{"compound": "AlNbO4", "space_group": "I4_1md", "method": "TM", "hole mass (harmonic mean over directions) [m_e]": 1.685}
{"compound": "Li2CaI4", "space_group": "C2/m", "method": "rev-vdW-DF2", "hole mass (harmonic mean over directions) [m_e]": 0.773}